Simulation summary

Au(111) deposited on fluorite-structured CeO2(111) / r2SCAN+rVV10 / film–substrate separation 2.38 angstrom
Ir(111) deposited on ζ-Fe2N-structured W2C(111) / r2SCAN+rVV10 / film–substrate separation 1.72 angstrom
Nb(110) deposited on wurtzite-structured AlN(10−10) / r2SCAN+rVV10 / film–substrate separation 2.23 angstrom
Os(0001) deposited on orthorhombic perovskite-structured LaScO3(001) / r2SCAN+rVV10 / film–substrate separation 1.80 angstrom
La(001) deposited on BN(0001) (layered boron nitride type) / r2SCAN+rVV10 / film–substrate separation 3.34 angstrom
In(101) deposited on In2O3(11−20) (corundum type) / r2SCAN+rVV10 / film–substrate separation 2.17 angstrom
Ga(010) deposited on ZrO2(111) (baddeleyite type) / r2SCAN+rVV10 / film–substrate separation 1.55 angstrom
Ni(111) on CoSi(001) (FeSi structure) / r2SCAN+rVV10 / film–substrate separation 1.82 angstrom
Cu(111) deposited on orthorhombic perovskite-structured NaTaO3(120) / r2SCAN+rVV10 / film–substrate separation 2.04 angstrom
Sn(100) deposited on B-type pentoxide-structured Nb2O5(111) / r2SCAN+rVV10 / film–substrate separation 2.29 angstrom
Ru(0001) on SiC(10−10) (4H structure) / r2SCAN+rVV10 / film–substrate separation 1.72 angstrom
Ir(001) deposited on HfO2(110) (polar orthorhombic hafnia type) / r2SCAN+rVV10 / film–substrate separation 2.07 angstrom
Ni(111) on YVO4(110) (zircon structure) / r2SCAN+rVV10 / film–substrate separation 1.49 angstrom
K(110) on SrO(110) (rock salt structure) / r2SCAN+rVV10 / film–substrate separation 2.15 angstrom
Hf(0001) deposited on rock salt-structured SrO(001) / r2SCAN+rVV10 / film–substrate separation 2.52 angstrom
Cu(111) deposited on monazite-structured LaPO4(010) / r2SCAN+rVV10 / film–substrate separation 2.06 angstrom